Calculated properties

| formula | symmetry | theory | remark | ΔE_f [eV/atom] |
|---|---|---|---|---|
| Li3PS4 (lithium tetrathiophosphate) | I-42m | HSE06 hybrid DFT | doubtful: it includes the strain energy of another functional's geometry | -1.04 |
| CsAg2RhCl6 | R-3 | MACE-MPA-0 (machine-learned potential) | - | -0.97 |